First-principles data

## carbon, substitutional silicon atom (Si(C)) in a sheet, 5.56% Si doping
PBE results
vertical distance between the top and bottom atoms: 0.976 angstrom
⟨d⟩ from the doped site to its 3 NNs: 1.748 angstrom
relative change in area per atom: 4.028 %

## WSeS, As substituting for Se in a sheet, 25% As
PBEsol results
vertical distance between the top and bottom atoms: 3.410 angstrom
⟨d⟩ from the doped site to its 3 NNs: 2.563 angstrom
relative change in area per atom: -0.517 %

## Bi2Se3, Sb substituting for Se (3-fold site) in a sheet, 16.7% Sb
PBEsol results
vertical distance between the top and bottom atoms: 7.404 angstrom
⟨d⟩ from the doped site to its 3 NNs: 3.053 angstrom
relative change in area per atom: -0.915 %

## SnPtTeSSe2, neutral selenium on the platinum site (Se(Pt)) in a sheet, supercell size: 36 atoms
PBEsol results
vertical distance between the top and bottom atoms: 3.272 angstrom
mean outward relaxation of the nearest neighbours around the defect: 0.150 angstrom
largest host-atom relaxation distance: 0.204 angstrom